Compound & Symmetry & Functional & Result & observed \\
\hline
double perovskite Ba2MnMoO6 & Fm-3m & r2SCAN+U & density ρ 6.28 g/cm³; signed distance to the hull of all other phases (positive above) -37 meV per atom & - \\
hexagonal lithium tetrahydridoborate & P63mc & DFT (r2SCAN) & density ρ 0.66 g/cm³; signed distance to the hull of all other phases (positive above) 35 meV per atom; atomisation energy per atom 3.19 eV per atom & LiBH4 (phase not stated): density 0.66 g/cm³ (298 K, orthorhombic) \\
MgFeCrO4 & P4122 & r2SCAN+U & density ρ 4.51 g/cm³; signed distance to the hull of all other phases (positive above) -2 meV per atom & - \\
RbGeB3O7 & Pna21 & DFT (r2SCAN) & density ρ 3.23 g/cm³; signed distance to the hull of all other phases (positive above) -2 meV per atom; atomisation energy per atom 5.99 eV per atom & - \\
Hf2AlN MAX phase & - & r2SCAN+rVV10 & density ρ 10.65 g/cm³; signed distance to the hull of all other phases (positive above) 37 meV per atom; atomisation energy per atom 6.69 eV per atom; D(EF) 0.32 per eV per atom & - \\
Ca3MnN3 & Cmcm & DFT (r2SCAN) & density ρ 3.39 g/cm³; signed distance to the hull of all other phases (positive above) -48 meV per atom; atomisation energy per atom 4.45 eV per atom & - \\
tetradymite-type Bi2Te2Se & - & rev-vdW-DF2 & density ρ 7.59 g/cm³; signed distance to the hull of all other phases (positive above) -10 meV per atom & density 8.08 g/cm³ (kawazulite, calculated from X-ray cell) \\
LiCuGa2Te4 & I-4 & r2SCAN+rVV10 & density ρ 5.33 g/cm³; signed distance to the hull of all other phases (positive above) 10 meV per atom; atomisation energy per atom 3.22 eV per atom & - \\
La2SbO & P4/nmm & r2SCAN+rVV10 & density ρ 6.71 g/cm³; signed distance to the hull of all other phases (positive above) 8 meV per atom; atomisation energy per atom 5.87 eV per atom; D(EF) 0.53 per eV per atom & - \\
La2In & P63/mmc & DFT (PBEsol) & density ρ 7.02 g/cm³; signed distance to the hull of all other phases (positive above) 24 meV per atom; D(EF) 1.50 per eV per atom & - \\
Dy3Ni6Ga2 & Im-3m & r2SCAN+rVV10 & density ρ 9.63 g/cm³; signed distance to the hull of all other phases (positive above) -15 meV per atom; D(EF) 0.66 per eV per atom & - \\
RbCd4P3 & P4/mmm & r2SCAN+rVV10 & density ρ 5.24 g/cm³; signed distance to the hull of all other phases (positive above) 24 meV per atom; atomisation energy per atom 2.36 eV per atom & - \\
YSe2 (yttrium diselenide) & C2/m & DFT (r2SCAN) & density ρ 4.85 g/cm³; signed distance to the hull of all other phases (positive above) 59 meV per atom; atomisation energy per atom 4.84 eV per atom & - \\
Cu3(PO4)2 (copper(II) orthophosphate) & P-1 & r2SCAN+U & density ρ 4.48 g/cm³; signed distance to the hull of all other phases (positive above) -14 meV per atom & - \\
LaRhIn2 & Cmcm & r2SCAN+rVV10 & density ρ 8.56 g/cm³; signed distance to the hull of all other phases (positive above) -48 meV per atom; atomisation energy per atom 4.61 eV per atom; D(EF) 0.40 per eV per atom & - \\
Li3AlMo2O6(AsO4)2 & P-1 & DFT (r2SCAN) & density ρ 4.16 g/cm³; signed distance to the hull of all other phases (positive above) 2 meV per atom; atomisation energy per atom 5.06 eV per atom & - \\